Calculated properties

Task: estimate the r²SCAN result for monoclinic MnCoK$_{2}$S$_{4}$ [P2/m, no. 10].
Answer: maximum local magnetic moment 3.71 Bohr magnetons, μ$_{0M}$ 0.00 T, abs(P(E$_{F}$)) 0.0 % and E(lowest non-FM order) − E(FM) -35 meV per magnetic atom

Task: estimate the optB86b-vdW result for orthorhombic TlCs$_{3}$PoS [Pmn2$_{1}$, no. 31].
Answer: D$_{calc}$ 5.39 g/cm^3 and decomposition energy ΔE$_{d}$ (compound minus competing phases) -4 meV/atom

Q: What does HSE give for tetragonal Ga$_{2}$CuAsTe$_{2}$ [I-4m2, no. 119]?
A: The magnetic moment per atom is 0.00 μB/atom.

Task: estimate the G0W0 with the Wannier-Mott model (from r2SCAN) result for rhombohedral YH$_{2}$Cl [R-3m, no. 166].
Answer: lowest G₀W₀-BSE excitation energy at Q = 0 3.46 eV

Task: estimate the GGA-PBE result for cubic RbBF$_{4}$ [F-43m, no. 216].
Answer: magnetic moment per atom 0.00 μB/atom

Q: What does r2SCAN+rVV10 give for orthorhombic SnLiKTe$_{2}$ [Pnma, no. 62]?
A: The D$_{calc}$ is 4.25 g/cm^3 and the cohesive energy (E$_{coh}$) is 3.04 eV/atom.

Task: estimate the r²SCAN result for orthorhombic NiRe$_{2}$W [Cmcm, no. 63].
Answer: formation energy -0.02 eV/atom

Q: What does r2SCAN+D4 give for orthorhombic N$_{2}$O$_{3}$ [P2$_{1}$2$_{1}$2$_{1}$, no. 19]?
A: The formation energy is -0.02 eV/atom.